DFT results

compound & case & theory & remark & result \\
\hline
tetragonal (P42/nmc) HfO2 with Al on 6.25% of the cation sites and compensating vacancies on 1.56% of the O sites & clamped to the polar phase's (111) plane at +1% biaxial strain, in its own lowest orientation, one quasi-random Hf30Al2O63 cell & r²SCAN+rVV10 & the tetragonal cell is distorted, and is tetragonal only on average & effective CN of Al 4.0; mean bond length at Al sites 1.803 Å; effective CN of Hf 6.4; mean bond length at Hf sites 2.129 Å; effective CN of O 3.1; mean bond length at O sites 2.102 Å \\
aluminum-doped Ga₀.₇₅Sc₀.₂₅N, rocksalt phase, doping level 33.3% of cation sites & stress-free, one quasi-random Ga20Al16Sc12N48 cell & r²SCAN+rVV10 & - & effective CN of Al 5.9; mean bond length at Al sites 2.071 Å; effective CN of Sc 5.9; mean bond length at Sc sites 2.174 Å; effective CN of Ga 5.9; mean bond length at Ga sites 2.111 Å \\
rock salt AlN with Cr on 33.3% of the cation sites & stress-free, one quasi-random Al32Cr16N48 cell & r²SCAN+rVV10 & an electronic state is unsure & effective CN of Al 6.0; mean bond length at Al sites 2.032 Å; effective CN of Cr 6.0; mean bond length at Cr sites 2.063 Å; effective CN of N 6.0; mean bond length at N sites 2.041 Å \\
indium-doped AlN, hexagonal BN-like polymorph with planarity enforced, 25% cation-site doping & stress-free, one quasi-random Al36In12N48 cell & r²SCAN+rVV10 & - & effective CN of Al 4.2; mean bond length at Al sites 1.951 Å; effective CN of In 4.7; mean bond length at In sites 2.157 Å; effective CN of N 4.1; mean bond length at N sites 1.986 Å \\
wurtzite AlN with 41.7% Sc on the cation sublattice & (0001) film at +2% biaxial strain, one quasi-random Al28Sc20N48 cell & r²SCAN+rVV10 & - & effective CN of Al 3.9; mean bond length at Al sites 1.923 Å; effective CN of Sc 4.1; mean bond length at Sc sites 2.099 Å; effective CN of N 3.8; mean bond length at N sites 1.977 Å \\